VF4(H2O)2⁻ (aq), octahedral, triplet by B3LYP-D4/C-PCM with no outer waters => r(O–H) for the most positive H 0.971 Å, zero-point energy 145.9 kJ/mol, coordination number of the V center 6
diamond cubic Si in Fd-3m, S on Si's site by HSE (remark: a further charge may be stable) => most positive thermodynamically stable charge state 2 e, minimum stable charge state 0.00 e
the gas-phase dissociation W(SiMe3)F5⁺ (rearranged) → W(SiMe3)F4 + F⁺ by ωB97M-V//ωB97X-D3(BJ) (remark: not checked against measurements) => reaction energy for dissociation at 0 K 14.99 eV
the gas-phase ion-pair formation e⁻ + CuCp(thf) → CuCp⁻ + THF⁺ + e⁻, thf: tetrahydrofuran by ωB97M-V//ωB97X-D3(BJ) (remark: not checked against measurements; a structure keeps a stray imaginary mode) => Eth (thermochemical, 0 K) 9.55 eV
(O2)_S defect in isolated 1L 1T-ZrS2 by dielectric-dependent range-separated hybrid r2SCAN (remark: the same atoms are lower as another defect; one charge is never the lowest in HSE06 (negative U); such values missed their lab check) => (+2/+1) charge transition level above the VBM 0.63 eV, (+2/+1) charge transition level below the CBM 2.23 eV, Fermi-level position of the +2/+1 charge-state transition, with the vacuum level as zero -6.88 eV
Li–C pair (neutral atoms, isolated), lowest electronic state found, positive if the C end is positive by scalar-relativistic r2SCAN => μ(R = 0.6 Å) -2.98 D, μ(R = 0.7 Å) -3.19 D, μ(R = 0.8 Å) -3.19 D, μ(R = 0.9 Å) -3.09 D, μ(R = 1 Å) -3.02 D, μ(R = 1.1 Å) -3.04 D
glassy SiO_x at x = 1.5 (Si44O66 structural model), reaction Si-O + H2O → Si-OH + H-O of one molecule with one Si-O bond, at one 1.64 Å bond picked as typical, with the attacked Si bonded to 4 O, and the leaving O to 2 Si at an angle of 124° to the bond by transition-state theory on r2SCAN+rVV10 (remark: not checked against measurements; the glass is a bond-switching model; the highest of 2 saddles; a higher saddle may lie on the way; no tunnelling or back reaction) => common logarithm of the preexponential factor A in s⁻¹ (T = 25 °C, zero-point contribution included) 13.1, log10 of the rate constant in s⁻¹ from the pre-reaction complex at 400 °C -3.5, log10 per-bond rate (s⁻¹, equilibrated with 1 bar of gas, 400 °C) -5.9, common logarithm of the preexponential factor A in s⁻¹ (T = 400 °C, zero-point contribution included) 12.1, log10 of the rate constant in s⁻¹ from the pre-reaction complex at 900 °C 2.8, log10 per-bond rate (s⁻¹, equilibrated with 1 bar of gas, 900 °C) -1.2
gas-phase reaction Si(CH3)3(OC(CF3)(CHC(CF3)(O))) → Si(CH3)3(OH) + CF3CCC(CF3)O by transition-state theory on PBE0-D3(BJ) with Lindemann falloff (remark: the same calculation in ωB97M-V missed its lab check on main-group rates) => lg(k/s⁻¹) at 300 °C in 100 Pa of N2 -14.7
TS1 for cleavage of the Si–N bond of Si(OH)3–NH2 (silicon nitride cluster model) by aqueous H3PO4, 4 further explicit waters, etchant at 1 mol/L, associative path; at this point: Si-O forms by ωB97M-V/SMD//B3LYP-D4 => WBI(Si–N_leaving) 0.54, q_IAO(central Si) 1.92 e, net atomic charge of the leaving N from IAO population analysis -0.78 e, WBI(Si–O, forming) 0.07
solution-phase oxidation by HO2⁻ of the Si–Si linkage in Si(OH)3–SiH3 (a cluster mimicking silicon, with water as solvent), 3 further explicit waters, etchant at 1 mol/L, multistep oxidation by r2SCAN-D4/SMD//B3LYP-D4 (remark: this method missed its lab check; the change with temperature is unreliable) => log10 of the Eyring rate constant per bond (s⁻¹) at 80 °C and 1 M etchant 8.7
anion dissociation (TiCl(OH)3⁻ → Ti(OH)3 + Cl⁻, gas phase) by ωB97M-V//ωB97X-D3(BJ) (remark: not checked against measurements) => reaction energy for dissociation at 0 K 1.76 eV
otherwise H-covered Ge(001) with a (2×1) reconstruction, reaction B(CH3)3(g) → B(CH3)2* + CH3* (dissociative adsorption) at the two atoms of one dimer (bare Ge and bare Ge), 2.56 nm² cell by r2SCAN+rVV10 => ZPE contribution to the surface reaction barrier Ea, referenced to the adsorbed reactant 0.03 eV, zero-point vibrational contribution to the energy of the activated complex, relative to the separated reactants 0.05 eV, ZPE contribution to the adsorption energy of the precursor state before reaction 0.02 eV, difference in zero-point energy between the product and the separated reactants (product minus reactants) 0.03 eV
vanadium disilicide in P6222, #180, randomly distributed substitutional V on Si sites, 5.8 per 100 lattice sites, or 9% of the Si sites by GGA-PBEsol => mass density 4.90 g/cm3, volume change relative to the perfect crystal with the same number of lattice sites (uncertainty at least 0.5 percentage points) 0.7 %
OH-terminated α-cristobalite SiO2(101) (4.9 single silanols/nm²), etch step (*NH)2(*O)SiF + HF(g) + HF(g) → (*NH)(*O)SiF2···*NH2 + HF(g) (HF adding across the Si-N back bond, with a second HF as the proton's relay; NH in place of two of the site's O neighbours), 1.63 nm² cell by r2SCAN+rVV10 (remark: the saddle covers only a later part of the step) => Bader atomic charge of the reacting silicon atom in the transition-state structure 3.29 e, Bader atomic charge of the reacting nitrogen atom in the transition-state structure -1.77 e
InGaZnO4 (amorphous, quench rate = 3 K/ps), O atom (bonded to 3 In and 1 Ga at 1.81 to 2.49 Å), defect-free, quenched sample 1 by LAK on r2SCAN geometries (remark: such values missed their lab check; a learned potential made the glass; the sign means little, as η is near 1) => C_Q (e²qQ/h) of ¹⁷O 2.88 MHz
CH3F on clean Ir(111), coverage 0.98 per nm², intact by r2SCAN+rVV10 => surface deformation energy 0.00 eV, adsorbate distortion energy 0.00 eV, interaction energy between the distorted adsorbate and distorted surface -0.34 eV, change in nonlocal dispersion energy on adsorption -0.20 eV, ΔE_ZPE on adsorption 0.02 eV, highest adsorbate harmonic frequency 3135 cm⁻¹